{"formula": "MoCl5 on fluorinated m-HfO2(-111), surface F density 18.3 × 10¹⁴ cm⁻²", "case": "associative (non-dissociative) adsorption at 0.76 nm⁻²", "xc": "ωB97M-V//r2SCAN+rVV10", "remark": "not checked against measurements; the surface is metastable, as it has a lower form; a bond of the surface opens", "energy of adsorption, negative when adsorption is favorable [eV]": -1.05}
{"formula": "HI adsorbed on bare cubic TaN(100), distorted", "case": "coverage 0.65 per nm², intact", "xc": "r2SCAN+rVV10", "remark": "this method missed its lab check; the thin slab distorts; the surface is metastable, as it has a lower form; at best metastable, as a reacted form is lower in r2SCAN+rVV10", "energy of adsorption, negative when adsorption is favorable [eV]": -0.56}